Compound	Space group	Case	Functional	Remark	Result
α-cristobalite SiO2(101) surface with 4.9 single silanol groups per nm²	-	O atom (in Cl3GeH2HfO3; bonded to H and Ge; accepting an H bond from O, donating an H bond to O; one of 2 alike) of the adsorbed product of the step Ge-O-H* + HfCl4 → Ge-O-HfCl3* + HCl (earlier: GeCl4 binds at O-H and loses Cl as HCl, then H2O replaces the grafted group's Cl with OH, releasing HCl (three times)), coverage = 0.61/nm2	r2SCAN on r2SCAN+rVV10 geometries	the product may have lower forms	Bader charge of O (ground state) -1.31 e; Bader charge of O (with the core hole, counting its charge) -0.82 e; adsorbate's gain of Bader electrons with the core hole (which overstates the charge transfer) 0.18; range of the initial-state O 1s shifts over the like atoms (highest less lowest) 0.10 eV
C2H2 adsorbed on Ru(10-15)	-	-	detailed balance with unit sticking on RPBE//rev-vdW-DF2	the same calculation in rev-vdW-DF2 missed its lab check on binding energies	log10 of the desorption rate constant in s⁻¹ (200 °C) -9.4; log10 of the desorption rate constant in s⁻¹ (300 °C) -4.8; log10 of the desorption rate constant in s⁻¹ (400 °C) -1.6
Si-terminated hexagonal MoSi2(10-11) with adsorbed SiHI	-	-	rev-vdW-DF2	the surface itself rearranges; some starts fell apart, so it may be short-lived	shortest bond from adsorbate Si to surface Si 2.37 Å; shortest bond from adsorbate Si to surface Mo 2.50 Å; shortest bond from adsorbate I to surface Si 2.85 Å; Si-H bond length within the adsorbate 1.50 Å; Si-I bond length within the adsorbate 2.66 Å
Cl substituting for S in an isolated 2H-MoS2 monolayer biaxially compressed by 2%	-	-	dielectric-dependent range-separated hybrid r2SCAN	-	most stable charge with Fermi level in mid gap 1 e; highest stable charge 1 e; lowest stable charge -1 e
gaseous MoF3	-	name: molybdenum trifluoride	B2GP-PLYP-D3(BJ)//ωB97X-D3(BJ)	not checked against measurements	vertical ionization energy 9.86 eV; adiabatic ionization energy 9.49 eV; vertical electron affinity 1.03 eV
non-crystalline InGaZnO4	-	O atom (bonded to 3 In and 1 Zn at 1.99 to 2.38 Å), sample 6, generated by quenching, no defect introduced	r2SCAN with semicore states	such values missed their lab check; a learned potential made the glass	quadrupole coupling C_Q of ¹⁷O -2.97 MHz
CH3C(C)CH(ads) → CH3CC(ads) + CH(ads) on mixed-terminated (Al/Sc) Al3Sc(111)	-	-	rev-vdW-DF2	this method missed its lab check	activation barrier from the adsorbed reactant 1.28 eV
hexagonal close-packed Zn	-	r2SCAN-optimized geometry	LAK	-	product ρλ of resistivity and mean free path (constant mean free path, along a) 10.9 ×10⁻¹⁶ Ω m²; product ρλ of resistivity and mean free path (constant mean free path, along c) 8.12 ×10⁻¹⁶ Ω m²; product ρλ of resistivity and mean free path (constant mean free path, from the conductivity's mean over directions) 9.79 ×10⁻¹⁶ Ω m²
4H-SiC	-	hydrogen at an interstitial site (H_i), 4H polytype, charge 0, spin 1/2, about C3v symmetry, nucleus: Si with 4 C at 1.89 to 1.91 Å and 1 H at 1.94 Å, 1.94 Å from the atom with the most spin, mean of 3 alike	HSE06 hybrid DFT	this charge is never the stable one; the isotropic part lacks core polarization	principal ²⁹Si hyperfine value (smallest in size) -30.3 MHz; principal ²⁹Si hyperfine value (middle in size) -32.2 MHz; principal ²⁹Si hyperfine value (largest in size) -32.4 MHz
the (22-41)[1-100] symmetric tilt grain boundary in hcp Zr	-	-	RPBE	not checked against measurements; may depend on the cell's size; the boundary is a wide layer	work of separation 2.64 J/m²
rock salt Al0.75Sc0.25N with Ti on 12.5% of the cation sites and compensating vacancies on 4.17% of the cation sites	-	stress-free, one quasi-random Al28Sc12Ti6N48 cell	GGA-PBEsol	not checked against measurements	lattice constant a 4.196 Å
clean Si(100)-p(2×2) surface with asymmetric dimers	-	C atom (in C6H15O3Si; bonded to 2 H, O and C; one of 2 alike) of reacted Si(OEt)4 (split into C6H15O3Si (on Si) and C2H5O (on Si)), coverage = 0.85/nm2	r2SCAN ΔSCF on r2SCAN+rVV10 geometries	not checked against measurements; other products may be lower	initial-state part of the C 1s shift (relative to C bonded to 2 H, O and C in gaseous Si(OEt)4) 1.89 eV
cubic Ir	Fm-3m	self-supporting film (orientation (111), thickness 4 nm), [10-1] transport, 18 ML slab, 300 K	r2SCAN meta-GGA	not checked against measurements; a lower magnetic state may have been missed	ballistic conductance per width 91.7 G₀/nm; ballistic conductance per cross-sectional area 1.77 ×10¹⁵ S/m²; ratio to the bulk's ballistic conductance per area 0.884; ratio to the bulk's conductivity (at the same constant relaxation time) 0.756
MeCHO adsorbed on amorphous Al2O3 with 7.2 OH per nm²	-	coverage 0.90 per nm², reacted: 1 of its C on 1 O, its O on 2 Al, H2O came loose from the slab, and in the surface 2 Al-O and 1 O-H bonds opened and 1 O-H bond formed	ωB97M-V//r2SCAN+rVV10	not checked against measurements; one small patch, and a learned potential made the glass; the surface is metastable, as it has a lower form; other products may be lower	reactive adsorption energy from the gas (negative if exothermic) -1.10 eV
SiO2 on Si0.75Ge0.25(110) coherently strained to Si	-	Si dangling bond (backed by three Si, a centre of the Pb family) with added F near the interface, z = 0.8 Å into Si0.75Ge0.25, with z = 0 at interface 2	r2SCAN meta-GGA	one site in one model; shallow levels aren't counted; a lower structure may be missing	stable charge across the gap of Si0.75Ge0.25 0.00 e
gas-phase dissociative ionization e⁻ + HCOOMe → CH2OCHO⁺ + H + 2 e⁻	-	parent molecule: methyl formate	PBE0-D3(BJ)//ωB97X-D3(BJ)	-	thermochemical threshold energy at 0 K 12.05 eV